1. CrIrAl<sub>2</sub> (No. 225), (110) surface, film 6.4 angstroms in thickness: LDA net magnetization 0.86 μB/atom
2. TaCo<sub>2</sub>Al<sub>5</sub> (No. 139), (100) surface, film 9.7 angstroms in thickness: r²SCAN net magnetization 0.14 μB/atom
3. SrFeO<sub>2</sub>Cl (No. 12): LDA (remark: not the ground state) net magnetization 0.86 μB/atom
4. WMnFeAl (No. 216), (110) surface, film 4.1 angstroms in thickness: HSE06 net magnetization 1.02 μB/atom
5. CoAgRu (No. 10): HSE06 net magnetization 1.26 μB/atom
6. GdP, (001) film, about 8 Å thick, with Y for the outermost Gd: HSE06 net magnetization 1.16 μB/atom
7. WRh<sub>2</sub>Co (No. 40), (010) surface, film 9.2 angstroms in thickness: r²SCAN (remark: doubtful) net magnetization 0.36 μB/atom
8. Zr<sub>2</sub>VFe<sub>3</sub> (No. 194), (10-10) surface, film 4.3 angstroms in thickness: r²SCAN (remark: doubtful) net magnetization 1.00 μB/atom
9. CrRuIrGa (No. 216): HSE06 (remark: not the ground state) net magnetization 0.51 μB/atom
10. Zr<sub>3</sub>Mn<sub>3</sub>Ge<sub>2</sub>Si (No. 189), (10-10) surface, film 17.0 angstroms in thickness: HSEsol net magnetization 0.97 μB/atom
11. Mn<sub>2</sub>ZrWO<sub>8</sub> (No. 65), (010) surface, film 7.0 angstroms in thickness: r2SCAN+rVV10 (remark: not the ground state) net magnetization 0.67 μB/atom
12. Fe<sub>2</sub>CoNi (No. 160), (11-20) surface, film 7.4 angstroms in thickness: LDA net magnetization 1.96 μB/atom
13. Ru<sub>5</sub>Co<sub>2</sub> (No. 166), (11-20) surface, film 5.3 angstroms in thickness: r²SCAN net magnetization 0.54 μB/atom
14. K<sub>2</sub>MnCl<sub>4</sub>Br<sub>2</sub> (No. 139), (101) surface, film 17.0 angstroms in thickness: GGA-PBEsol net magnetization 0.33 μB/atom
15. Cs<sub>2</sub>KCrBr<sub>6</sub> (No. 225): HSE06 net magnetization 0.30 μB/atom
16. BaVF<sub>6</sub> (No. 148), (11-20) surface, film 7.4 angstroms in thickness: GGA-PBEsol net magnetization 0.12 μB/atom
17. Sn<sub>2</sub>NiF<sub>6</sub> (No. 147), (10-10) surface, film 5.1 angstroms in thickness: HSE03 net magnetization 0.22 μB/atom
18. MnBiO<sub>4</sub>, (110) thin film, ≈8-Å-thick layer with the outermost O substituted by S, indices in the ordered crystal's lattice basis: HSE03 net magnetization 0.33 μB/atom
19. NaCuF<sub>3</sub> (No. 62), (100) surface, film 5.6 angstroms in thickness: GGA-PBEsol (remark: doubtful: two programs disagree under PBEsol) net magnetization 0.16 μB/atom
20. TbAgTe<sub>2</sub> (No. 113), (001) surface, film 9.4 angstroms in thickness: HSE06 (remark: not the ground state) net magnetization 1.50 μB/atom
21. Co2Ni7 (P-31m), (11-20) surface, 6.4 Å film: HSE12 (remark: doubtful: the run may have ended in a false, metastable or unconverged electronic or spin state) net magnetization 1.12 μB/atom
22. MgMnPd<sub>6</sub> (No. 107): v2-sregTM net magnetization 0.62 μB/atom
23. LiLa2ReO6 (P21/c): r²SCAN net magnetization 0.20 μB/atom
24. In2VO5 (Cmcm), (001) surface, 15.4 Å film: GGA-PBEsol net magnetization 0.12 μB/atom